Calculated properties

Formula & Case & Theory & Remark & Bader atomic charge of the H atom taking part in the reaction, at the transition state [e] & Bader atomic charge of the Al atom taking part in the reaction, at the transition state [e] \\
\hline
OH-terminated amorphous SiO$_{2}$ (4.1 OH nm⁻²) & reaction O-H* + AlMe2(OiPr) → O-AlMe2* + iPrOH (AlMe2(OiPr) = isopropoxodimethylaluminium) at a full inhibitor layer of acetic acid (bound by AcOH + OH* → C2H3O2* + H2O; 3.4 per nm²), 1.45 nm² periodic slab model & r2SCAN+rVV10 & one patch of a glass that a learned potential made; the slab has a lower form & 0.66 & 2.48 \\